At the rev-vdW-DF2 level, Al/Sc-terminated Al3Sc(111) with adsorbed AlH(CH3)2Br (remark: some starts fell apart, so it may be short-lived) shows a net Bader charge on the adsorbate of -0.90 e, a work function change on adsorption (one adsorbate per 1.16 nm²) of -0.01 eV and a highest harmonic wavenumber of the adsorbate of 3007 cm-1. According to rev-vdW-DF2, BCl on Mo(111) (remark: some starts fell apart, so it may be short-lived) has a net Bader charge on the adsorbate of -0.84 e, a work function change on adsorption (one adsorbate per 1.2 nm²) of 0.06 eV and a highest harmonic wavenumber of the adsorbate of 621 cm-1. According to r²SCAN+rVV10, NMe3 adsorbed on Ru(0001), with a quarter layer of O in hcp hollows (2×2) (coverage 0.99 per nm², intact) has a net Bader charge on the adsorbate of 0.14 e and a work function change on adsorption of -1.09 eV. At the rev-vdW-DF2 level, CH3C(CH)OH* on the Si-terminated RhSi(011) surface (MnP structure type, axes b < a < c) shows a net Bader charge on the adsorbate of -0.68 e, a work function change on adsorption (one adsorbate per 1.58 nm²) of -0.16 eV and a highest harmonic wavenumber of the adsorbate of 3127 cm-1. According to r²SCAN+rVV10, CO adsorbed on amorphous Al2O3 (F: 7.2 nm⁻²) (associative (non-dissociative) adsorption at 0.90 nm⁻²) (remark: one small patch, and a learned potential made the glass; the surface is metastable, as it has a lower form) has a net Bader charge on the adsorbate of 0.01 e and a vacuum level shift on adsorption of -0.45 eV. At the r²SCAN+rVV10 level, SiH2(NEt2)2 adsorbed on bare Ir(111) (associative (non-dissociative) adsorption at 0.63 nm⁻²) (remark: at best metastable, as a reacted form is lower in r2SCAN+rVV10) shows a net Bader charge on the adsorbate of 0.31 e and a work function change on adsorption of -1.14 eV. At the rev-vdW-DF2 level, Co/Si-terminated CoSi2(110) with adsorbed SiCl3 shows a net Bader charge on the adsorbate of -0.22 e, a work function change on adsorption (one adsorbate per 1.21 nm²) of 0.35 eV and a highest harmonic wavenumber of the adsorbate of 513 cm-1. According to rev-vdW-DF2, Al(CH3)3F adsorbed on W(110) (remark: a pose with a barely broken bond is lower; some starts fell apart, so it may be short-lived) has a net Bader charge on the adsorbate of -0.66 e, a work function change on adsorption (one adsorbate per 1.14 nm²) of -0.31 eV and a highest harmonic wavenumber of the adsorbate of 3002 cm-1. At the rev-vdW-DF2 level, Ta((CH3)3CN)(NH) adsorbed on N-terminated ε-TaN(10-11) shows a net Bader charge on the adsorbate of -0.48 e, a work function change on adsorption (one adsorbate per 1.12 nm²) of -0.71 eV and a highest harmonic wavenumber of the adsorbate of 3418 cm-1. At the r²SCAN+rVV10 level, SiH2(NEt2)2 adsorbed on Si0.5Ge0.5(100)-(2×1), with one H on each dimer atom (coverage 0.41 per nm², intact) (remark: one random arrangement of the alloy) shows a net Bader charge on the adsorbate of -0.01 e and a vacuum level shift on adsorption of -0.20 eV. At the rev-vdW-DF2 level, Ti(CH3CH(CH3)O)(CH3C(CH3)O) adsorbed on Al-terminated γ-TiAl(110) shows a net Bader charge on the adsorbate of -1.12 e, a work function change on adsorption (one adsorbate per 1.37 nm²) of -0.79 eV and a highest harmonic wavenumber of the adsorbate of 3017 cm-1. According to r²SCAN+rVV10, ZnMe2 adsorbed on Si(100)-(2×1), with one H on each dimer atom (associative (non-dissociative) adsorption at 0.85 nm⁻²) (remark: at best metastable, as a reacted form is lower in r2SCAN+rVV10) has a net Bader charge on the adsorbate of -0.02 e and a vacuum level shift on adsorption of 0.03 eV. At the rev-vdW-DF2 level, SiHI adsorbed on Cu(111) shows a net Bader charge on the adsorbate of 0.07 e, a work function change on adsorption (one adsorbate per 0.9 nm²) of -0.20 eV and a highest harmonic wavenumber of the adsorbate of 2083 cm-1. At the rev-vdW-DF2 level, SiH2CH3 adsorbed on the Si-terminated (10-11) surface of hexagonal MoSi2 (remark: some starts fell apart, so it may be short-lived) shows a net Bader charge on the adsorbate of -0.05 e, a work function change on adsorption (one adsorbate per 1.07 nm²) of -0.49 eV and a highest harmonic wavenumber of the adsorbate of 3027 cm-1. At the rev-vdW-DF2 level, Al(CH2CHCH2) adsorbed on Al/Co-terminated CoAl(110) shows a net Bader charge on the adsorbate of 0.33 e, a work function change on adsorption (one adsorbate per 0.91 nm²) of -0.90 eV and a highest harmonic wavenumber of the adsorbate of 3041 cm-1. According to rev-vdW-DF2, Hf/N-terminated HfN(100) with adsorbed HfCl2 has a net Bader charge on the adsorbate of -0.38 e, a work function change on adsorption (one adsorbate per 1.03 nm²) of 0.46 eV and a highest harmonic wavenumber of the adsorbate of 294 cm-1. At the rev-vdW-DF2 level, cyclo[CH(SiCl2)CHCHCHCH] on Ni-terminated δ-Ni2Si(100) (axes b < a < c) shows a net Bader charge on the adsorbate of -0.20 e, a work function change on adsorption (one adsorbate per 1.05 nm²) of -0.29 eV and a highest harmonic wavenumber of the adsorbate of 3119 cm-1. According to rev-vdW-DF2, adsorbed B2 on Al-terminated RuAl(100) has a net Bader charge on the adsorbate of -2.40 e, a work function change on adsorption (one adsorbate per 1.07 nm²) of 0.55 eV and a highest harmonic wavenumber of the adsorbate of 966 cm-1. At the r²SCAN+rVV10 level, HCl adsorbed on α-cristobalite SiO2(101) with 2.4 OSiMe3 and 2.4 OH per nm² (coverage 0.61 per nm², intact) (remark: distant slab atoms move, so it may depend on the cell's size; one of several forms of this termination) shows a net Bader charge on the adsorbate of -0.01 e and a vacuum level shift on adsorption of 0.10 eV. At the rev-vdW-DF2 level, CH3N(C)CHCNC adsorbed on Co(0001) shows a net Bader charge on the adsorbate of -1.07 e, a work function change on adsorption (one adsorbate per 0.85 nm²) of -0.98 eV and a highest harmonic wavenumber of the adsorbate of 3095 cm-1. At the rev-vdW-DF2 level, Pt(CH3C(O)CHC(CH2)O) adsorbed on Si-terminated PtSi(011) (axes b < a < c) shows a net Bader charge on the adsorbate of -2.00 e, a work function change on adsorption (one adsorbate per 1.58 nm²) of -0.47 eV and a highest harmonic wavenumber of the adsorbate of 3089 cm-1. At the rev-vdW-DF2 level, a CNH2 surface species on NiSi(010) with Ni and Si in the outermost layer (axis lengths b < a < c) shows a net Bader charge on the adsorbate of -1.27 e, a work function change on adsorption (one adsorbate per 1.16 nm²) of -0.65 eV and a highest harmonic wavenumber of the adsorbate of 3447 cm-1. According to r²SCAN+rVV10, SiH(NMe2)3 adsorbed on hydroxylated monoclinic HfO2(-111), with 2.3 terminal OH and 2.3 bridging OH per nm² (associative (non-dissociative) adsorption at 0.76 nm⁻²) has a net Bader charge on the adsorbate of 0.07 e and a vacuum level shift on adsorption of -0.68 eV. According to r²SCAN+rVV10, SiH(NMe2)3 adsorbed on bare Rh(111) (coverage 1.01 per nm², intact) (remark: partly dissociated, with a bond stretched by over 18%; at best metastable, as a reacted form is lower in r2SCAN+rVV10) has a net Bader charge on the adsorbate of 0.31 e and a work function change on adsorption of -1.42 eV.